First-principles data

When ilmenite-type ZnGeO3 (space group R-3) is calculated with r²SCAN, the hole mass in the heaviest direction is 4.61 mₑ, the holes' distance to the next band at their edge is 0.33 eV, the electrons' least distance to the next band, among the states near their edge is 3.65 eV, the holes' least distance to the next band, among the states near their edge is 0.00 eV, the distance from the electrons' edge to the other spin's is 0.00 eV and the distance from the holes' edge to the other spin's is 0.00 eV. We ran r²SCAN+rVV10 on zinc hexathiohypodiphosphate (Zn2P2S6) (space group C2/m) and found that its hole mass in the heaviest direction is 5.56 mₑ and its holes' distance to the next band at their edge is 0.74 eV. When indium oxide chloride (InOCl) (space group Pmmn) is calculated with r²SCAN+rVV10, the hole mass in the heaviest direction is 15.39 mₑ, the holes' distance to the next band at their edge is 0.00 eV, the electrons' least distance to the next band, among the states near their edge is 2.57 eV, the holes' least distance to the next band, among the states near their edge is 0.00 eV and the mean electron mass within the layers is 0.32 mₑ. When ClGa4P3S (space group Pmn2_1) is calculated with r²SCAN+D4 (remark: or more), the hole mass in the heaviest direction is 50 mₑ. When FeLi4Sb2 (space group Pma2) is calculated with r²SCAN, the hole mass in the heaviest direction is 0.85 mₑ, the holes' distance to the next band at their edge is 0.45 eV, the electrons' least distance to the next band, among the states near their edge is 0.00 eV, the holes' least distance to the next band, among the states near their edge is 0.21 eV, the distance from the electrons' edge to the other spin's is 0.00 eV and the distance from the holes' edge to the other spin's is 0.00 eV. We ran r²SCAN+rVV10 on Cs2SnI6 (space group Fm-3m) and found that its hole mass in the heaviest direction is 1.16 mₑ, its holes' distance to the next band at their edge is 0.00 eV, its electrons' least distance to the next band, among the states near their edge is 4.03 eV, its holes' least distance to the next band, among the states near their edge is 0.00 eV, its distance from the electrons' edge to the other spin's is 0.00 eV and its distance from the holes' edge to the other spin's is 0.00 eV. When PbTiO3 (space group Amm2) is calculated with r²SCAN, the hole mass in the heaviest direction is 0.88 mₑ, the holes' distance to the next band at their edge is 1.69 eV, the electrons' least distance to the next band, among the states near their edge is 0.31 eV and the holes' least distance to the next band, among the states near their edge is 1.58 eV. When double perovskite Cl6Cs2CuSb is calculated with r²SCAN, the hole mass in the heaviest direction is 0.551 mₑ, the holes' distance to the next band at their edge is 0.53 eV and the mean mass of the heavier carrier is 0.55 mₑ. When CuLi8N3 (space group P6/mmm) is calculated with r²SCAN+rVV10, the hole mass in the heaviest direction is 3.08 mₑ, the holes' distance to the next band at their edge is 0.00 eV, the electrons' least distance to the next band, among the states near their edge is 1.28 eV, the holes' least distance to the next band, among the states near their edge is 0.00 eV, the mean mass of the heavier carrier is 1.17 mₑ and the contrast between the electrons' and the holes' directions is 3.9. When AsBr2Sc3Se2 (space group Immm) is calculated with a calculation of effective masses (r²SCAN on HSE06+D3's structure, without spin-orbit coupling) (remark: or more), the hole mass in the heaviest direction is 50 mₑ. When CaCl4In (space group C2/m) is calculated with r²SCAN+rVV10, the hole mass in the heaviest direction is 6.03 mₑ, the holes' distance to the next band at their edge is 2.38 eV, the electrons' least distance to the next band, among the states near their edge is 2.11 eV, the holes' least distance to the next band, among the states near their edge is 2.21 eV and the mean hole mass within the layers is 1.71 mₑ. When thallous selenite (Tl2SeO3) (space group C2) is calculated with r²SCAN+rVV10, the hole mass in the heaviest direction is 6.26 mₑ, the holes' distance to the next band at their edge is 0.58 eV, the electrons' least distance to the next band, among the states near their edge is 0.06 eV, the holes' least distance to the next band, among the states near their edge is 0.14 eV, the mean mass of the heavier carrier is 2.46 mₑ and the ratio of the heavier carrier's mean mass to the lighter one's is 1.28.